Simulation summary

| compound | system | theory | remark | O 1s XPS binding energy shift (initial-state approximation) referenced to the mean of all O sites in the defect-free film [eV] | O 1s BE shift (initial state only, same atom, defective minus pristine) [eV] |
|---|---|---|---|---|---|
| a-In–Ga–Zn–O with cation ratio In:Ga:Zn = 3:2:1 | O atom (bonded to 1 In, 1 Ga and 2 Zn; 3.70 Å from the defect) at interstitial H (charge -1; as a hydroxyl; nearest metals Ga at 2.5 Å, In at 2.6 Å, Zn at 2.6 Å, Zn at 3.0 Å and In at 3.1 Å) | DFT-r2SCAN | not checked against measurements; a learned potential made the glass; it may ionize in a larger cell; metals trap two of the electrons, and in HSE06 such forms are almost never as stable as charge +1; includes a lasting rearrangement of the glass; without the cell's charged background, about 0.2 eV higher per unit of positive charge; with the core hole its sign may differ | 0.74 | 0.23 |
| amorphous In-Ga oxide (In:Ga = 2:1) | O atom (bonded to 3 In and 1 Ga; 3.23 Å from the defect) at an O vacancy holding two H (charge 0; as two H on metals; the missing O was bonded to 2 In and 1 Ga; nearest metals Ga at 1.9 Å, In at 2.0 Å, In at 2.1 Å, In at 3.4 Å and In at 3.8 Å) | DFT-r2SCAN | not checked against measurements; a learned potential made the glass; the structure isn't a minimum in HSE06; includes a lasting rearrangement of the glass; with the core hole its sign may differ | 0.21 | 0.04 |
| amorphous InGaO_x (In/Ga = 1/2) | O atom (bonded to 1 In and 2 Ga; 2.79 Å from the defect) at an O vacancy holding one H (charge -1; as H on metal; the missing O was bonded to 2 In and 1 Ga; nearest metals Ga at 1.6 Å, In at 2.4 Å, In at 2.5 Å, Ga at 3.2 Å and Ga at 3.4 Å) | DFT-r2SCAN | not checked against measurements; a learned potential made the glass; metals trap two of the electrons, and in HSE06 such forms are almost never as stable as charge +1; includes a lasting rearrangement of the glass; without the cell's charged background, about 0.2 eV higher per unit of positive charge; with the core hole its sign may differ | 0.10 | 0.33 |
| amorphous InZnO_x (In/Zn = 5/1) | O atom (bonded to 3 In; 2.61 Å from the defect) at interstitial H (charge +1; as a hydroxyl; nearest metals In at 2.6 Å, In at 2.7 Å, In at 2.7 Å, In at 2.8 Å and In at 2.8 Å) | DFT-r2SCAN | not checked against measurements; a learned potential made the glass; without the cell's charged background, about 0.2 eV higher per unit of positive charge; with the core hole its sign may differ | -0.26 | 0.05 |
| amorphous InZnO_x (In/Zn = 1/3) | O atom (neighbours Zn at 1.91 Å (which has 4 O), Zn at 1.93 Å (4 O), Zn at 1.97 Å (4 O), In at 2.27 Å (6 O); 3.56 Å from the defect) at an O vacancy holding one H (charge +1; as H on metal; the missing O was bonded to 1 In and 3 Zn; nearest metals In at 1.8 Å, Zn at 2.1 Å, Zn at 2.2 Å, Zn at 2.2 Å and In at 3.3 Å) | DFT-r2SCAN | not checked against measurements; a learned potential made the glass; without the cell's charged background, about 0.2 eV higher per unit of positive charge; with the core hole its sign may differ | -0.36 | -0.45 |
| amorphous GaZnO_x (Ga/Zn = 5/1) | O atom (bonded to 2 Ga and 1 Zn; 2.49 Å from the defect) at an O vacancy holding two H (charge 0; as two H on metals; the missing O was bonded to 3 Ga; nearest metals Ga at 1.7 Å, Ga at 1.9 Å, Ga at 2.3 Å, Ga at 3.3 Å and Ga at 3.4 Å) | DFT-r2SCAN | not checked against measurements; a learned potential made the glass; with the core hole its sign may differ | 0.49 | -0.09 |
| am-In₂O₃ | O atom (neighbours In at 2.07 Å (which has 5 O), In at 2.19 Å (5 O), In at 2.24 Å (5 O), In at 2.46 Å (6 O); 2.88 Å from the defect) at an O vacancy holding one H (charge +1; as H on metal; the missing O was bonded to 4 In; nearest metals In at 2.2 Å, In at 2.3 Å, In at 2.3 Å, In at 2.6 Å and In at 3.9 Å) | DFT-r2SCAN | not checked against measurements; a learned potential made the glass; without the cell's charged background, about 0.2 eV higher per unit of positive charge; with the core hole its sign may differ | 0.47 | 0.36 |
| a-In–Ga–Zn–O with cation ratio In:Ga:Zn = 5:1:6 | O atom (of a hydroxyl; neighbours Zn at 1.96 Å (which has 4 O), Zn at 1.99 Å (4 O), In at 2.18 Å (4 O); H at 1.008 Å; 1.01 Å from the defect) at interstitial H (charge +1; as a hydroxyl; nearest metals Zn at 2.4 Å, Zn at 2.4 Å, In at 2.6 Å, Ga at 2.7 Å and In at 2.9 Å) | DFT-r2SCAN | not checked against measurements; a learned potential made the glass; without the cell's charged background, about 0.2 eV higher per unit of positive charge; with the core hole its sign may differ | 1.18 | 1.61 |
| amorphous GaZnO_x (Ga/Zn = 1/1) | O atom (of a hydroxyl; neighbours Ga at 1.95 Å (which has 3 O), Zn at 2.05 Å (4 O); H at 0.970 Å; 0.97 Å from the defect) at interstitial H (charge -1; as a hydroxyl; nearest metals Ga at 2.5 Å, Zn at 2.6 Å, Zn at 2.7 Å, Ga at 2.7 Å and Ga at 3.6 Å) | DFT-r2SCAN | not checked against measurements; a learned potential made the glass; metals trap two of the electrons; includes a lasting rearrangement of the glass; without the cell's charged background, about 0.2 eV higher per unit of positive charge; with the core hole its sign may differ | 0.88 | 1.40 |
| amorphous In-Ga oxide (In:Ga = 3:1) | O atom (bonded to 3 In; 3.37 Å from the defect) at interstitial H (charge -1; as a hydroxyl; nearest metals Ga at 2.3 Å, In at 2.6 Å, In at 2.8 Å, Ga at 3.0 Å and In at 3.3 Å) | DFT-r2SCAN | not checked against measurements; a learned potential made the glass; the structure isn't a minimum in HSE06; it may ionize in a larger cell; metals trap two of the electrons, and in HSE06 such forms are almost never as stable as charge +1; includes a lasting rearrangement of the glass; without the cell's charged background, about 0.2 eV higher per unit of positive charge; with the core hole its sign may differ | 0.09 | 0.03 |
| amorphous Ga-Zn oxide (Ga:Zn = 2:1) | O atom (bonded to 2 Ga and 1 Zn; 3.23 Å from the defect) at interstitial H (charge -1; as H on metal; nearest metals Ga at 1.6 Å, Ga at 2.5 Å, Zn at 2.6 Å, Ga at 2.9 Å and Ga at 3.1 Å) | DFT-r2SCAN | not checked against measurements; a learned potential made the glass; usually not the lowest form at this charge; without the cell's charged background, about 0.2 eV higher per unit of positive charge; with the core hole its sign may differ | -0.53 | 0.07 |
| amorphous In-Zn oxide (In:Zn = 1:1) | O atom (bonded to 2 In and 1 Zn; 1.82 Å from the defect) at interstitial H (charge -1; as a hydroxyl; nearest metals Zn at 2.5 Å, Zn at 2.6 Å, Zn at 2.7 Å, In at 2.9 Å and Zn at 3.2 Å) | DFT-r2SCAN | not checked against measurements; a learned potential made the glass; it may ionize in a larger cell; metals trap two of the electrons, and in HSE06 such forms are almost never as stable as charge +1; without the cell's charged background, about 0.2 eV higher per unit of positive charge; with the core hole its sign may differ | 0.14 | 0.06 |
| amorphous GaZnO_x (Ga/Zn = 1/2) | O atom (bonded to 1 Ga and 3 Zn; 2.68 Å from the defect) at an O vacancy holding one H (charge +1; as H on metal; the missing O was bonded to 4 Zn; nearest metals Zn at 1.7 Å, Zn at 2.0 Å, Zn at 2.2 Å, Zn at 2.7 Å and Zn at 3.2 Å) | DFT-r2SCAN | not checked against measurements; a learned potential made the glass; without the cell's charged background, about 0.2 eV higher per unit of positive charge; with the core hole its sign may differ | 0.45 | 0.01 |
| a-In–Ga–Zn–O with cation ratio In:Ga:Zn = 4:1:1 | O atom (bonded to 4 In; 2.88 Å from the defect) at an O vacancy holding one H (charge +1; as H on metal; the missing O was bonded to 3 In; nearest metals In at 2.1 Å, In at 2.2 Å, In at 2.2 Å, In at 3.0 Å and In at 3.5 Å) | DFT-r2SCAN | not checked against measurements; a learned potential made the glass; without the cell's charged background, about 0.2 eV higher per unit of positive charge; with the core hole its sign may differ | 0.28 | 0.23 |
| amorphous Ga2O3 | O atom (bonded to 3 Ga; 3.91 Å from the defect) at interstitial H (charge +1; as a hydroxyl; nearest metals Ga at 2.4 Å, Ga at 2.4 Å, Ga at 2.6 Å, Ga at 2.7 Å and Ga at 3.4 Å) | DFT-r2SCAN | not checked against measurements; a learned potential made the glass; without the cell's charged background, about 0.2 eV higher per unit of positive charge; with the core hole its sign may differ | 0.12 | 0.06 |
| amorphous In-Ga-Zn oxide (In:Ga:Zn = 2:1:1) | O atom (bonded to 2 In and 2 Zn; 2.61 Å from the defect) at an O vacancy with one H 2.1 Å away (charge -1; as H on metal; the missing O was bonded to 2 Ga and 1 Zn; the metals nearest to the vacant site are Ga at 1.6 Å, Zn at 1.9 Å, Ga at 1.9 Å, Ga at 2.7 Å and Zn at 3.4 Å) | DFT-r2SCAN | not checked against measurements; a learned potential made the glass; it may ionize in a larger cell; metals trap two of the electrons, and in HSE06 such forms are almost never as stable as charge +1; without the cell's charged background, about 0.2 eV higher per unit of positive charge; with the core hole its sign may differ | 0.04 | -0.18 |
| a-In–Ga–Zn–O with cation ratio In:Ga:Zn = 5:1:3 | O atom (bonded to 3 In and 1 Zn; 2.57 Å from the defect) at an O vacancy with one H 3.7 Å away (charge +1; as H on metal; the missing O was bonded to 3 In and 1 Zn; the metals nearest to the vacant site are Zn at 1.6 Å, In at 2.1 Å, In at 2.6 Å, Zn at 3.0 Å and In at 3.0 Å) | DFT-r2SCAN | not checked against measurements; a learned potential made the glass; without the cell's charged background, about 0.2 eV higher per unit of positive charge; with the core hole its sign may differ | 0.19 | 0.09 |
| amorphous In-Zn oxide (In:Zn = 2:1) | O atom (bonded to 4 In; 3.16 Å from the defect) at interstitial H (charge +1; as a hydroxyl; nearest metals Zn at 2.4 Å, In at 2.5 Å, Zn at 2.5 Å, In at 2.9 Å and Zn at 3.1 Å) | DFT-r2SCAN | not checked against measurements; a learned potential made the glass; without the cell's charged background, about 0.2 eV higher per unit of positive charge; with the core hole its sign may differ | -0.69 | 0.19 |
| am-InGaZnO₄ | O atom (bonded to 3 Ga; 2.63 Å from the defect) at an O vacancy holding one H (charge -1; as H on metal; the missing O was bonded to 1 In, 2 Ga and 1 Zn; nearest metals Zn at 1.9 Å, Ga at 1.9 Å, In at 2.5 Å, Ga at 2.9 Å and Ga at 3.1 Å) | DFT-r2SCAN | not checked against measurements; a learned potential made the glass; it may ionize in a larger cell; metals trap two of the electrons, and in HSE06 such forms are almost never as stable as charge +1; includes a lasting rearrangement of the glass; without the cell's charged background, about 0.2 eV higher per unit of positive charge; with the core hole its sign may differ | 0.05 | 0.12 |
| a-In–Ga–Zn–O with cation ratio In:Ga:Zn = 2:1:2 | O atom (bonded to 2 In and 1 Ga; 3.50 Å from the defect) at an O vacancy (charge 0; the missing O was bonded to 1 In, 1 Ga and 1 Zn; nearest metals Ga at 1.6 Å, In at 1.6 Å, Zn at 2.0 Å, In at 3.3 Å and Zn at 3.4 Å) | DFT-r2SCAN | not checked against measurements; a learned potential made the glass; with the core hole its sign may differ | -0.22 | 0.03 |
| amorphous InZnO_x (In/Zn = 1/5) | O atom (bonded to 1 In and 2 Zn; to 1 In and 3 Zn without the defect; 3.09 Å from the defect) at an O vacancy (charge 0; the missing O was bonded to 1 In and 3 Zn; nearest metals Zn at 1.7 Å, Zn at 1.7 Å, Zn at 1.7 Å, In at 2.5 Å and In at 3.4 Å) | DFT-r2SCAN | not checked against measurements; a learned potential made the glass; with the core hole its sign may differ | -0.08 | -0.22 |
| amorphous GaZnO_x (Ga/Zn = 1/5) | O atom (bonded to 2 Ga and 1 Zn; 3.64 Å from the defect) at an O vacancy with one H 2.3 Å away (charge -1; as H on metal; the missing O was bonded to 2 Ga and 1 Zn; the metals nearest to the vacant site are Ga at 1.6 Å, Ga at 1.8 Å, Zn at 2.5 Å, Zn at 2.9 Å and Zn at 3.3 Å) | DFT-r2SCAN | not checked against measurements; a learned potential made the glass; metals trap two of the electrons, and in HSE06 such forms are almost never as stable as charge +1; without the cell's charged background, about 0.2 eV higher per unit of positive charge; with the core hole its sign may differ | -0.03 | -0.04 |
| a-In–Ga–Zn–O with cation ratio In:Ga:Zn = 2:3:1 | O atom (bonded to 2 In and 1 Ga; 3.36 Å from the defect) at an O vacancy holding one H (charge +1; as H on metal; the missing O was bonded to 1 In, 1 Ga and 2 Zn; nearest metals Zn at 1.9 Å, Zn at 2.0 Å, Ga at 2.1 Å, In at 2.4 Å and In at 3.3 Å) | DFT-r2SCAN | not checked against measurements; a learned potential made the glass; without the cell's charged background, about 0.2 eV higher per unit of positive charge; with the core hole its sign may differ | 0.06 | 0.21 |
| amorphous InGaO_x (In/Ga = 1/1) | O atom (neighbours Ga at 1.88 Å (which has 4 O), In at 2.08 Å (4 O), In at 2.13 Å (4 O); 2.35 Å from the defect) at an O vacancy (charge 0; the missing O was bonded to 3 In and 1 Ga; nearest metals In at 1.6 Å, In at 2.0 Å, Ga at 2.4 Å, In at 2.4 Å and In at 3.7 Å) | DFT-r2SCAN | not checked against measurements; a learned potential made the glass; with the core hole its sign may differ | 0.20 | 0.33 |